Crystal  Space group  System  Functional  N(E) within ~0.4 eV of E_F [states/eV per atom]
Sb2VZr6  P31m, no. 157  In_Sb center, substitution level 1/6  r²SCAN  0.837
AuCa4Ga3  Pmm2, no. 25  Pt_Au center, substitution level 1/4  optB88-vdW  0.672
NbRh7  Fm-3m, no. 225  neutral V_Nb center, 32-atom simulation cell  HSE  0.750
Co4Hf3Si6Zr3  Amm2, no. 38  Ru_Co center (site 2 of 2), substitution level 1/12  GGA-PBEsol  0.741